Computed values

[rev-vdW-DF2] hydroxylated m-HfO2(-111) with 2.3 terminal and 2.3 bridging OH groups per nm², band of the O-H stretch of hydrogen-bonded OH bonded to two Hf (the higher in wavenumber of 2 such; one mode per cell) at the reacting site after the step O-H* + Si(nPr)Cl3 → O-Si(nPr)Cl2* + HCl, lateral cell size 1.3 nm² (remark: not checked against measurements; the product may have lower forms): infrared intensity (per cell, field normal to the surface) = 45 km/mol